Calculated properties

With mTASK, we obtain for the scheelite scandium orthovanadate(001) surface (13.2 Å slab) an E_vac − E_VBM of 8.1 eV. With TASK, we obtain for a sheet of In2SSe2 an E_vac − E_VBM of 6.6 eV. With HISS, we obtain for the ThZrTiO6(010) surface [Cm] (3.9 Å slab) an E_vac − E_VBM of 8.4 eV. With HISS, we obtain for a neutral Bi vacancy defect (next to 3 I, 2 S and 1 Te) in a sheet of Bi2STeI2 (cell size N_atoms = 36) (remark: doubtful) an E_vac − E_VBM of 6.4 eV. Calculations on a 2D sheet of ZrS2Br2 with DFT-r2SCAN yield an E_vac − E_VBM of 6.4 eV. Calculations on the Mg5ZnO6(110) surface [P-4m2] (4.0 Å slab) with DFT-HSE06 yield an E_vac − E_VBM of 5.5 eV. With DFT-HSE06, we obtain for a slab cut parallel to the (11-20) plane of MgLa2HfO6 (ca. 11 Å thick, outermost oxygen exchanged for sulfur) an E_vac − E_VBM of 7.7 eV. With DFT-PBEsol, we obtain for a slab cut parallel to the (11-20) plane of Sr2BiI (thickness ≈ 10 Å, indices referred to the ordered cell, As substituted for the outermost Bi) an E_vac − E_VBM of 3.5 eV.